First-principles data

crystal	symmetry	system	functional	remark	result
CdZn$_{3}$SeTe$_{3}$	Amm2, #38	-	DFT-PBEsol	-	lowest optical-branch frequency at the BZ center (negative for an imaginary mode) 26.29 cm^-1
Fe$_{4}$TiSi$_{3}$	P4/mmm, #123	(001) in-plane biaxial strain of +2%, no out-of-plane cell relaxation	DFT (r2SCAN)	-	E$_{strain}$ 15.85 meV atom⁻¹; ⟨σ$_{∥}$⟩ (tension positive) 11.66 GPa
hexachlorobenzene (C$_{6}$Cl$_{6}$)	-	-	HSE06+D3	-	mean distance between the Cl site and its first-shell neighbors 1.698 angstrom
RbMoTeO$_{6}$	P-31c, #163	-	SevenNet-0 (machine-learned potential)	-	maximum zone-centre phonon frequency ω$_{max}$ of the modelled cell 687.0 cm^-1; energy difference ΔE with respect to the P312 ordered configuration 0.102 meV atom⁻¹
Y$_{3}$HfZn$_{2}$Al$_{6}$	R3m, #160	-	DFT-PBEsol	-	formation energy -0.47 eV atom⁻¹
C$_{3}$H$_{3}$IN$_{2}$O$_{3}$	P2$_{1}$/m, #11	under 1.5 GPa	rVV10	-	lowest optical-branch frequency at the BZ center (negative for an imaginary mode) 45.57 cm^-1
InGaP$_{2}$	P3m1, #156	ε$_{biax}$ = -1.5% in the (0001) plane	PET-OMat-S (machine-learned potential)	-	mean atomic volume 23.1 Å3/atom
C$_{5}$H$_{5}$BO$_{4}$	P2$_{1}$/c, #14	ε$_{biax}$ = +1.2% in the (001) plane	GW (G0W0 from r2SCAN)	-	calculated lowest direct band-gap energy E$_{dir}$ 5.393 eV
Li4Sc2Al2Se3S5	P1	-	DFT-PBEsol	-	mean atomic volume 22.4 Å3/atom
PbCdSn$_{2}$Se$_{4}$	P-1, #2	-	optB88-vdW	-	calculated E$_{gap}$ 0.00 eV
NiCu7	I4/mmm	-	EAM (force field)	-	lowest optical-branch frequency at the BZ center (negative for an imaginary mode) 125.3 cm^-1
Mg$_{2}$Mn$_{4}$Se$_{4}$TeS	Cm, #8	-	DFT-PBEsol	-	maximum local spin moment 4.323 μB
YScO$_{4}$	Cm, #8	ε$_{biax}$ = -1% in the (001) plane	DD-r2SCANH	-	calculated E$_{gap}$ 6.25 eV
TaVSi$_{3}$C$_{5}$	Cm, #8	-	SevenNet-l3i5 (machine-learned potential)	-	Hill-averaged shear modulus G$_{H}$ 60.29 GPa; Hill-averaged Young's modulus 163.4 GPa; Poisson's ratio (Hill) 0.355; longitudinal sound velocity v$_{l}$ (polycrystalline) 6.994 km/s; shear sound speed (polycrystalline) 3.313 km/s; Debye temperature from elastic wave velocities 493.5 K
Pd$_{2}$AuTl	P4$_{2}$/mmc, #131	-	MACE-MPA-0 (machine-learned potential)	-	mean atomic volume 17.9 Å3/atom
Mg$_{4}$TiAg$_{5}$	P4/mmm, #123	-	PET-OMat-S (machine-learned potential)	doubtful: it relaxed to a cell whose proportions differ from the given one's by over 8%	lowest optical-branch frequency at the BZ center (negative for an imaginary mode) 49.02 cm^-1